Computed values

Within r2SCAN shifted to the HSE06 gap, Na2LiGaF6 [P21/c, No. 14] is found to have a direct absorption edge (α = 1 μm⁻¹) of 9.15 eV, a calculated onset–gap separation (E_onset − E_gap) of 0.18 eV, a direct absorption edge (α = 10 μm⁻¹) of 9.39 eV, an absorption coefficient at 589 nm from direct transitions of 0.00 per μm and an ideal solar conversion efficiency of a 0.5 micron thick PV cell without phonon-assisted absorption of 0.0 %.